compound  system  theory  remark  minimum O–Hf bond length [Å]  length of the longest oxygen–hafnium bond [Å]  O(surface)-Zr(adsorbate) bond distance [Å]
bare monoclinic HfO2(-111)  surface O atom (bonded to 2 Hf, and to Zr of the adsorbate; level with the adsorbate-free surface's top heavy atom) beside the adsorbed product of the step Zr(NMe2)4 → Zr(NMe2)3* + NMe2*, coverage 0.76 per nm²  r2SCAN+rVV10  the product may have lower forms  2.08  2.21  1.98